Simulation summary

EAM (force field) run on MoNi3 (#59), +0.75% shear strain between [010] and [001] (remark: doubtful: it relaxed to a cell whose proportions differ from the given one's by over 8%) finished: strain-induced change in total energy = -0.087 meV atom⁻¹, shear stress τ = -0.137 GPa
DFT-PBE run on LiCoF4 (P21/c), +1% uniaxial strain along [100] (remark: not the ground state) finished: total magnetic moment per atom = 0.67 μB per atom
Tersoff (force field) run on GeSi4 (#160), -1.5% biaxial strain in the (0001) plane finished: volume = 20.1 Å³ per atom
r²SCAN+D3(BJ) run on InGa3S4 (#156), on the lattice of InGa3Se4 finished: theoretical minimum direct energy gap = 1.170 eV
DFT (LDA) run on TiCrN2 (#187), at 4 GPa finished: theoretical VBM–CBM gap = 0.00 eV
PBE+U run on Sr3CdCrO6 (#167) finished: volume = 14.3 Å³ per atom
DFT-PBEsol run on PbCd2S3 (#1) (remark: doubtful: the cells may differ in a second way, such as a distortion that only some of them made, so their differences needn't come from the stated change) finished: D_calc = 5.988 g/cm^3, mean nearest-neighbour distance = 2.535 Å
PBE+rVV10L run on Sc4AlN5 (#166) (remark: doubtful: it includes the strain energy of another functional's geometry) finished: formation energy from the elements = -1.82 eV per atom